Computed values

compound  system  method  remark  result
clean m-HfO2(001)  C atom (bonded to 2 H, C and Al; one of 2 alike) of intact adsorbed AlEt3, adsorbate coverage of 0.95 per nm²  HSE06 ΔSCF on r2SCAN+rVV10 geometries  not checked against measurements; the surface is metastable, as it has a lower form; at best metastable, as a reacted form is lower  ΔE_B(C 1s) with C bonded to 2 H, C and Al in gas-phase AlEt3 as zero -0.64 eV
clean CoSi2(111) surface with Si–Co–Si trilayer termination  C atom (in a molecule with no bond to the surface; bonded to 2 H, C and Ga; one of 3 alike) of intact adsorbed GaEt3, adsorbate coverage of 0.91 per nm²  PBEsol ΔSCF on r2SCAN+rVV10 geometries  not checked against measurements; at best metastable, as a reacted form is lower; a charge-transfer final state, so the main line may lie higher  core-level C 1s binding-energy shift (relative to C bonded to 2 H, C and Ga in gaseous GaEt3, after adding the adsorbate-free surface's work function) -1.96 eV
electron-impact dissociative attachment of OsOCl4 gas forming OsCl4 and O⁻  -  CCSD(T)//ωB97X-D3(BJ)  not checked against measurements; some of this molecule's thresholds have a large triples correction; a ground state's spin is unsure  thermodynamic energy threshold E_thr at 0 K 3.41 eV
cubic ZnSe  point defect F_i, in the most stable geometry along its diffusion pathway  PBEsol  not checked against measurements  diagonal component of the isotropic elastic dipole tensor, P_11 = P_22 = P_33 (charge state -1, E_F at VBM, positive for lattice expansion) 1.8 eV